First-principles data

1. amorphous SiO<sub>2</sub> surface at a coverage of 4.1 OH per nm², C atom (in C6H6N; bonded to H and 2 C; one of 5 alike) of the adsorbed product of the step OH* + aniline → NHPh* + H2O, adsorbate coverage of 0.69 per nm²: r²SCAN ΔSCF on r²SCAN+rVV10 geometries (remark: its lab check passed, but had no case like this; one small patch, and a learned potential made the glass; the surface is metastable, as it has a lower form; the product may have lower forms) core-level C 1s binding energy (from the vacuum level of the adsorbate-free surface, calibrated to one measured line) 289.97 eV
2. bare W(110), C atom (in C8H22MoN4; bonded to 2 H and N, and to 3 W of the surface; one of 2 alike) of reacted Mo(NMe2)4 (split into C8H22MoN4 (on W) and 2 × H (on W)), coverage 0.88 per nm²: PBEsol ΔSCF on r²SCAN+rVV10 geometries (remark: its lab check passed, but had no case like this; other products may be lower) core-level C 1s binding energy (from the Fermi level, calibrated to one measured line) 285.22 eV
3. clean Ru(0001), C atom (in C9H9O3Ru; bonded to 2 H, C and Ru) of the adsorbed product of the step Ru(dmbd)(CO)3 → C9H9O3Ru* + H* (Ru(dmbd)(CO)3 dissociates at a C-H bond of one of the diene's methyls; dmbd = 2,3-dimethylbutadiene), adsorbate coverage of 0.99 per nm²: PBEsol ΔSCF on r²SCAN+rVV10 geometries (remark: its lab check passed, but had no case like this; the product may have lower forms) core-level C 1s binding energy (from the Fermi level, calibrated to one measured line) 284.30 eV
4. 4H-SiC(0001) with a monolayer of OH (one on each top Si site), C atom (in C5H9N2, which has no bond to the surface; bonded to H and 2 N) of reacted 1,3-dimethylimidazol-2-ylidene (turned into C5H9N2 (with H from the slab, with no bond to the surface)), adsorbate coverage of 1.02 per nm²: PBEsol ΔSCF on r²SCAN+rVV10 geometries (remark: an idealized termination; other products may be lower) core-level C 1s binding energy (from the vacuum level of the adsorbate-free surface, calibrated to one measured line) 292.52 eV, core-level C 1s binding-energy shift (relative to the substrate's own line) 4.65 eV
5. β-Si<sub>3</sub>N<sub>4</sub>(0001) (6.0 NH<sub>2</sub>/nm², 6.0 NH/nm²), C atom (in C4H14HfN3; bonded to 3 H and N; one of 4 alike) of the adsorbed product of the step N-Hf(NMe2)3* + NH3 → N-Hf(NH2)(NMe2)2* + HNMe2 (earlier: Hf(NMe2)4 binds at N-H and loses NMe2 as HNMe2), adsorbate coverage of 0.67 per nm²: r²SCAN ΔSCF on r²SCAN+rVV10 geometries (remark: its lab check passed, but had no case like this; the product may have lower forms) core-level C 1s binding energy (from the vacuum level of the adsorbate-free surface, calibrated to one measured line) 289.19 eV
6. clean C54 TiSi<sub>2</sub>(001) surface, C atom (bonded to 2 H, C and Ga, and to Ti of the surface) of intact adsorbed GaEt3, adsorbate coverage of 0.64 per nm²: r²SCAN ΔSCF on r²SCAN+rVV10 geometries (remark: its lab check passed, but had no case like this; the thin slab distorts; the surface is metastable, as it has a lower form; at best metastable, as a reacted form is lower) core-level C 1s binding energy (from the Fermi level, calibrated to one measured line) 284.11 eV
7. clean surface of InGaZnO<sub>4</sub> in the amorphous phase, C atom (bonded to H, C and 2 Co) of intact adsorbed dicobalt hexacarbonyl tert-butylacetylene, adsorbate coverage of 0.86 per nm²: r²SCAN ΔSCF on r²SCAN+rVV10 geometries (remark: its lab check passed, but had no case like this; one small patch, and a learned potential made the glass) core-level C 1s binding energy (from the vacuum level of the adsorbate-free surface, calibrated to one measured line) 290.00 eV
8. OH/H-terminated Si(100)-(2×1) (one of each per dimer, all OH on the same side of the dimer row), C atom (bonded to 3 H and In; one of 3 alike) of intact adsorbed InMe3, adsorbate coverage of 0.85 per nm²: r²SCAN ΔSCF on r²SCAN+rVV10 geometries (remark: its lab check passed, but had no case like this) core-level C 1s binding energy (from the vacuum level of the adsorbate-free surface, calibrated to one measured line) 287.50 eV